1. Li3AlBi2 (Ibam): r²SCAN (remark: without LO-TO splitting) highest Γ-point phonon frequency 370 cm⁻¹
2. PdTeO3 (P2_1/m): r2SCAN+rVV10 (remark: without LO-TO splitting) highest Γ-point phonon frequency 702 cm⁻¹
3. K3NpO4(O2) (P2_1/c): r²SCAN (remark: without LO-TO splitting) highest Γ-point phonon frequency 887 cm⁻¹
4. AgCoS2 (R3m): r²SCAN (remark: has imaginary modes; without LO-TO splitting) highest Γ-point phonon frequency 398 cm⁻¹
5. K2Cu3US5 (Cmcm): r²SCAN (remark: without LO-TO splitting) highest Γ-point phonon frequency 297 cm⁻¹
6. Tl3AsSe3 (R3m): r2SCAN+rVV10 (remark: without LO-TO splitting) highest Γ-point phonon frequency 244 cm⁻¹
7. Cu2MgRh4S8 (R-3m): r²SCAN (remark: without LO-TO splitting) highest Γ-point phonon frequency 398 cm⁻¹
8. BaSb (P-62m): r2SCAN+rVV10 (remark: without LO-TO splitting) highest Γ-point phonon frequency 168 cm⁻¹
9. Sr5P8 (C2/m): r2SCAN+rVV10 (remark: without LO-TO splitting) highest Γ-point phonon frequency 444 cm⁻¹
10. Ta2S3 (P6_322): r²SCAN (remark: without LO-TO splitting) highest Γ-point phonon frequency 420 cm⁻¹
11. SnAs2O4 (P21/c): r²SCAN (remark: without LO-TO splitting) highest Γ-point phonon frequency 787 cm⁻¹
12. As2Se2S (C2/m): r2SCAN+rVV10 (remark: without LO-TO splitting) highest Γ-point phonon frequency 335 cm⁻¹